Calculated properties

Pt₅RhTa₆ in Immm, orthorhombic, neutral Rh on the Ta site (next to 6 Pt, 2 Rh and 4 Ta), relative to the pure elements, supercell of 36 atoms / HSE (remark: doubtful: it includes the strain energy of another functional's geometry) / formation enthalpy: 0.2 eV
LaH2Cl, neutral La vacancy in a sheet, 72-atom cell, from the pure elements / vdW-DF2 (remark: doubtful: it includes the strain energy of another functional's geometry) / formation enthalpy: 10.0 eV
AgBaSi in Immm, orthorhombic, neutral vacant Ba site, relative to the pure elements, supercell of 24 atoms / r²SCAN / formation enthalpy: 3.2 eV
SrLa2ZrO6 in R3, neutral La vacancy (site 1 of 2), 70-atom cell, from the pure elements / r2SCAN+D3(BJ) (remark: doubtful: it includes the strain energy of another functional's geometry) / formation enthalpy: 12.6 eV
BiPd₂Sr in R3̄m, rhombohedral, neutral vacant Sr site, relative to the pure elements, supercell of 32 atoms / MACE-MPA-0 (machine-learned potential) / formation enthalpy: 3.0 eV
Ge₂Si in P2₁, monoclinic, neutral Li in an interstitial position, 24-atom cell, Si-rich growth conditions / r²SCAN / formation enthalpy: 0.6 eV
FeCaO₂Cl in C2/m, monoclinic, neutral Ca on the Fe site, relative to the pure elements, supercell of 30 atoms / r²SCAN (remark: not the ground state) / formation enthalpy: -2.3 eV
NbTi₂CN₂ in I4mm, tetragonal, neutral vacant Ti site (next to 1 C and 5 N), relative to the pure elements, supercell of 54 atoms / optPBE-vdW (remark: doubtful: it includes the strain energy of another functional's geometry) / formation enthalpy: 3.6 eV
Ga₄Ir₃RuY₂ in P4̄m2, tetragonal, neutral vacant Ga site (site 2 of 3), relative to the pure elements, supercell of 30 atoms / HSE (remark: doubtful: it includes the strain energy of another functional's geometry) / formation enthalpy: 1.6 eV
MoTaS₃Se in P3̄m1, trigonal, neutral vacant Mo site, relative to the pure elements, supercell of 36 atoms / optB88-vdW (remark: doubtful: it includes the strain energy of another functional's geometry) / formation enthalpy: 5.8 eV
Ag14InSn in P4/mmm, neutral Ar interstitial, 32-atom cell, from the pure elements / GGA-PBEsol / formation enthalpy: 6.7 eV
ordered Ba₀.₀₆₂₅Sr₀.₉₃₇₅ in P4/mmm, tetragonal, neutral vacant Sr site (site 3 of 7), 32-atom cell, Sr-rich growth conditions / HSE (remark: doubtful: it includes the strain energy of another functional's geometry) / formation enthalpy: 1.1 eV
Hg₂Cd₄S₃Te₃ in P1, triclinic, neutral vacant Cd site (site 1 of 4), relative to the pure elements, supercell of 24 atoms / GGA-PBEsol (remark: doubtful) / formation enthalpy: 2.3 eV
ordered YGa₀.₇₅Al₀.₂₅ in Pmm2, orthorhombic, neutral vacant Ga site (site 3 of 3), relative to the pure elements, supercell of 32 atoms / PET-OMat-S (machine-learned potential) / formation enthalpy: 2.2 eV
Zn₂AuPt₅ in Pbam, orthorhombic, neutral vacant Au site, relative to the pure elements, supercell of 32 atoms / SevenNet-l3i5 (machine-learned potential) / formation enthalpy: 1.0 eV
ZnRuSc₄ in P4/mmm, tetragonal, neutral Zn on the Ru site, relative to the pure elements, supercell of 24 atoms / SevenNet-l3i5 (machine-learned potential) / formation enthalpy: 0.8 eV
Sn₂HfS₂Se₄, neutral vacant Se site (next to 2 Hf and 1 Sn) in a sheet, relative to the pure elements, supercell of 27 atoms / LDA (remark: doubtful: it includes the strain energy of another functional's geometry) / formation enthalpy: 1.5 eV
RhPt5Zn6 in P2/m, neutral Pt vacancy (next to 4 Pt and 8 Zn), 24-atom cell, from the pure elements / TM (remark: doubtful: it includes the strain energy of another functional's geometry) / formation enthalpy: 1.8 eV
Pd₉ZrSb₂ in P4/mmm, tetragonal, neutral vacant Pd site (site 1 of 4), relative to the pure elements, supercell of 24 atoms / LAK (remark: doubtful: it includes the strain energy of another functional's geometry) / formation enthalpy: 1.5 eV
Be₄B in P4/nmm, tetragonal, neutral vacant Be site (11-fold site), 40-atom cell, B-rich growth conditions / LDA (remark: doubtful) / formation enthalpy: 1.1 eV
La2RhPtP2 in P3m1, neutral La vacancy, 54-atom cell, from the pure elements / HSE (remark: doubtful: it includes the strain energy of another functional's geometry) / formation enthalpy: 5.1 eV
Ag7Cu2 in C2/m, neutral Cu vacancy, 36-atom cell, Cu-rich / r²SCAN / formation enthalpy: 0.4 eV
GaZn₂Ir₂ in P4/mbm, tetragonal, neutral Ir on the Ga site, relative to the pure elements, supercell of 30 atoms / HSE (remark: doubtful: it includes the strain energy of another functional's geometry) / formation enthalpy: 2.6 eV
Cu₅Pt₆As in Immm, orthorhombic, neutral vacant Pt site (next to 1 As, 7 Cu and 4 Pt), relative to the pure elements, supercell of 36 atoms / r2SCAN+SOC (remark: doubtful: it includes the strain energy of another functional's geometry) / formation enthalpy: 1.3 eV
AlRu₄TaTi₂ in R3m, rhombohedral, neutral Ti on the Al site, relative to the pure elements, supercell of 32 atoms / r²SCAN / formation enthalpy: 0.7 eV
Pt₅ScP in P4/mmm, tetragonal, neutral vacant Sc site, relative to the pure elements, supercell of 28 atoms / HSE (remark: doubtful: it includes the strain energy of another functional's geometry) / formation enthalpy: 5.7 eV
ordered Ga₀.₄Al₀.₆ in R3̄m, rhombohedral, neutral vacant Al site (next to 9 Al and 3 Ga), 65-atom cell, Al-rich growth conditions / HSE (remark: doubtful: it includes the strain energy of another functional's geometry) / formation enthalpy: 0.4 eV
Ag₇Au₄ in P6̄m2, hexagonal, neutral vacant Au site (11-fold site), 33-atom cell, Au-rich growth conditions / r2SCAN+SOC (remark: doubtful: it includes the strain energy of another functional's geometry) / formation enthalpy: 0.7 eV
Al₃GaIn₂N₆ in Pm, monoclinic, neutral vacant In site (site 2 of 2), relative to the pure elements, supercell of 24 atoms / r2SCAN+D4 / formation enthalpy: 6.0 eV
ScZr2ZnN in P4/mmm, neutral O interstitial, 30-atom cell, from the pure elements / HSE (remark: doubtful: it includes the strain energy of another functional's geometry) / formation enthalpy: -4.0 eV
ordered Ga₀.₈Al₀.₂As in I4̄m2, tetragonal, neutral vacant As site (site 1 of 3), relative to the pure elements, supercell of 50 atoms / r²SCAN / formation enthalpy: 4.1 eV
Cu₆MgO₈ in Fm3̄m, cubic, neutral Mg on the Cu site, relative to the pure elements, supercell of 30 atoms / HSE (remark: doubtful: it includes the strain energy of another functional's geometry) / formation enthalpy: -3.6 eV